DFT results

According to r2SCAN+rVV10, TaSnO$_{4}$ in I-42m, No. 121 has an E$_{f}$ of -2.41 eV per atom.
At the r2SCAN level, CrGe$_{3}$ in Pmma, No. 51 shows an E$_{f}$ of 0.09 eV per atom.
At the r2SCAN level, GeIrO$_{4}$ in I4$_{1}$md, No. 109 shows an E$_{f}$ of -1.35 eV per atom.
According to r2SCAN, indium vanadate-I has an E$_{f}$ of -2.27 eV per atom.
At the HSE06 level, Li4Mn3Sn2O9 in P63cm shows an E$_{f}$ of -1.88 eV per atom.
According to r2SCAN, Fe$_{17}$Hf$_{2}$ in P6$_{3}$/mmc, No. 194 has an E$_{f}$ of -0.01 eV per atom.
According to r2SCAN+rVV10, Sn$_{2}$OS$_{3}$ in P6$_{3}$mc, No. 186 has an E$_{f}$ of -0.70 eV per atom.
At the r2SCAN+U level, copper(II) oxide (CuO) in I4$_{1}$/acd, No. 142 shows an E$_{f}$ of -0.76 eV per atom. Measurements on CuO (C2/c) find a formation enthalpy of -157 kJ/mol (298 K).
At the r2SCAN level, TiInN$_{2}$ in P4/nmm, No. 129 shows an E$_{f}$ of -0.93 eV per atom.
At the HSE06 level, V$_{3}$BeLi$_{6}$O$_{3}$H$_{6}$F$_{23}$ in R3, No. 146 shows an E$_{f}$ of -2.59 eV per atom.
According to r2SCAN+U+rVV10, PdFeBi$_{2}$O$_{6}$ in P2$_{1}$/c, No. 14 has an E$_{f}$ of -1.22 eV per atom.
At the r2SCAN+rVV10 level, NbCrYO$_{7}$ in P2$_{1}$/c, No. 14 shows an E$_{f}$ of -2.78 eV per atom.
According to r2SCAN+U+rVV10, LaVF7 in P21/c has an E$_{f}$ of -3.66 eV per atom.
According to r2SCAN+rVV10, InHg$_{2}$LiS$_{4}$ in I-4, No. 82 has an E$_{f}$ of -0.66 eV per atom.
At the r2SCAN+U+rVV10 level, manganese dibromide (MnBr$_{2}$) in P-3m1, No. 164 shows an E$_{f}$ of -1.24 eV per atom. In experiments on MnBr2 (hexagonal, P-3m1), the formation enthalpy is -384.9 kJ/mol (298 K).
At the r2SCAN level, ZnSc2S4 in Fd-3m shows an E$_{f}$ of -1.85 eV per atom.
At the r2SCAN+rVV10 level, BaIrTe3 in Pnma shows an E$_{f}$ of -0.91 eV per atom.
According to r2SCAN, AgTa$_{3}$Si in P2$_{1}$/m, No. 11 has an E$_{f}$ of -0.30 eV per atom.
At the HSE06+D3 level, TiAl$_{2}$S$_{4}$ in Pnma, No. 62 shows an E$_{f}$ of -1.34 eV per atom.
At the r2SCAN+rVV10 level, YHfSnN3 in Pnma shows an E$_{f}$ of -1.31 eV per atom.
According to r2SCAN+U, Ga$_{2}$MnSrO$_{6}$ in C2/c, No. 15 has an E$_{f}$ of -2.30 eV per atom.
At the r2SCAN level, AlCo$_{2}$ in Pnma, No. 62 shows an E$_{f}$ of -0.22 eV per atom.
According to r2SCAN+rVV10, RuAuF$_{7}$ in P-1, No. 2 has an E$_{f}$ of -1.55 eV per atom.
According to r2SCAN+rVV10, bismuth arsenide (BiAs) in R-3m, No. 166 has an E$_{f}$ of 0.03 eV per atom.